Calculated properties

Hf12Re5Os4Ag5 in Cmmm, (100) surface by BEEF-vdW, on RPBE's structures => adsorption energy ΔE_ads of CO calculated with the BEEF-vdW functional -0.21 eV